Formula	Space group	System	Theory	Remark	E_f [eV]	experimental value
NbW2MoSe8	Pmm2	neutral Se vacancy (site 1 of 4), 24-atom cell, from the pure elements	MACE-MPA-0 (machine-learned potential)	doubtful: it includes the strain energy of another functional's geometry	2.4	-
manganese diboride	#191	neutral manganese monovacancy, B-rich environment, 24 atoms per supercell	PET-OMat-S (machine-learned potential)	-	0.3	-
YSc2AlN4	R3m	neutral Y vacancy, 32-atom cell, from the pure elements	DFT (LDA)	-	8.2	-
ReO3-type aluminium fluoride	-	neutral lithium interstitial, F-rich environment, 32 atoms per supercell	DFT-PBEsol	-	2.3	-
HfC	I4/mmm	neutral Hf vacancy, under -0.8% of biaxial strain in the (001) plane, 32-atom cell, C-rich	DFT-PBE	-	7.0	-
WMoSSe3	#31	neutral molybdenum-on-sulfur antisite, 24-atom supercell, elemental reference states	MACE-MPA-0 (machine-learned potential)	doubtful: it includes the strain energy of another functional's geometry	4.6	-
hexagonal-diamond germanium	-	neutral single vacancy, 48-atom supercell, elemental reference states	WC	doubtful: it includes the strain energy of another functional's geometry	2.1	Ge (diamond cubic, Fd-3m): vacancy formation energy = 2 eV (approximate, charged vacancies, quenching)
Y2InGaAl2N6	P1	neutral N vacancy (site 1 of 6), 36-atom cell, from the pure elements	PET-OMat-S (machine-learned potential)	-	2.6	-
YAl2N3	Cmc21	neutral N vacancy (3-fold site), 36-atom cell, from the pure elements	DFT-PBEsol	-	4.6	-
SnSi2CGe2	Imm2	neutral Ge-on-Sn antisite, 30-atom cell, from the pure elements	DFT-PBE	-	-0.1	-
ordered AlP0.375As0.625	#8	neutral arsenic-on-aluminum antisite (site 1 of 8), 32-atom supercell, elemental reference states	PBE+D4	doubtful: it includes the strain energy of another functional's geometry	2.2	-
Si3C	#44	neutral silicon monovacancy (site 2 of 3), Si-rich environment, 40 atoms per supercell	SevenNet-0 (machine-learned potential)	doubtful: it relaxed to a cell whose proportions differ from the given one's by over 8%	1.3	-
Sr2AsH	#123	neutral arsenic monovacancy, 32-atom supercell, elemental reference states	DFT-PBEsol	-	3.3	-
aluminum vanadium carbide (AlVC2)	#186	neutral aluminum monovacancy, 32-atom supercell, elemental reference states	MACE-MPA-0 (machine-learned potential)	-	4.6	-
orthorhombic platinum silicide	#62	neutral oxygen interstitial, Pt-rich environment, 32 atoms per supercell	optB88-vdW	doubtful: it includes the strain energy of another functional's geometry	-0.2	-
WMoAl10	P312	neutral Al vacancy (site 5 of 5), 36-atom cell, from the pure elements	DFT-PBEsol	-	2.2	-
InAlAsSb	#156	neutral indium monovacancy, 36-atom supercell, elemental reference states	MACE-MPA-0 (machine-learned potential)	-	1.7	-
ordered Ga0.5Al0.5P	#115	neutral phosphorus self-interstitial, 32-atom supercell, elemental reference states	DFT-r2SCAN	doubtful: it includes the strain energy of another functional's geometry	3.8	-
ordered In0.5Al0.5N	#156	neutral aluminum monovacancy, 36-atom supercell, elemental reference states	MACE-MPA-0 (machine-learned potential)	-	8.0	-
Hg2GeO4	Fddd	neutral O interstitial, 28-atom cell, from the pure elements	DFT (LDA)	doubtful: it includes the strain energy of another functional's geometry	0.9	-
In3GaSe3S	#156	neutral selenium-on-sulfur antisite, 32-atom supercell, elemental reference states	r²SCAN+D3(BJ)	-	0.2	-
yttrium scandium gallium nitride (YScGaN3)	#156	neutral yttrium-on-gallium antisite, 24-atom supercell, elemental reference states	DFT-PBE	-	-2.5	-
GeSi7	R3	neutral Ge-on-Si antisite (site 1 of 3), 32-atom cell, Si-rich	DFT-PBE	-	-1.3	-
calcium gallium germanide (CaGaGe)	#194	neutral germanium monovacancy, 36-atom supercell, elemental reference states	DFT-PBEsol	-	1.6	-